First-principles data

According to TM, Al5As3Sb2 [Imm2] has a mh* (harmonic average over directions) of 0.320 m_e.
According to DFT-r2SCAN, Li3Sr3P2Sb [P-62m] has a mh* (harmonic average over directions) of 0.309 m_e.
At the DFT-r2SCAN level, CaMg3H4As4 [P2] (remark: doubtful: it relaxed to a cell whose proportions differ from the given one's by over 8%) shows a mh* (harmonic average over directions) of 0.390 m_e, a modulus of rigidity (Hill average) of 13.35 GPa, a VRH Young's modulus of 34.53 GPa, a Poisson's ratio (Voigt–Reuss–Hill average) of 0.293 and a longitudinal wave velocity of the polycrystalline aggregate of 3.927 km/s.
At the DFT-PBEsol level, CdHgZn2S4 [P3m1] shows a mh* (harmonic average over directions) of 0.298 m_e, a modulus of rigidity (Hill average) of 22.32 GPa, a VRH Young's modulus of 60.25 GPa, a C11 of 92.59 GPa and a C12 of 50.34 GPa.